Simulation summary

[GGA-PBEsol] interstitial F at the (131) twin boundary of C54-TiSi₂, 1.37 nm⁻² solute, setting a < b < c (remark: not checked against measurements): segregation energy from the same sort of site in bulk TiSi₂ (negative if bound) at the most stable site = -1.05 eV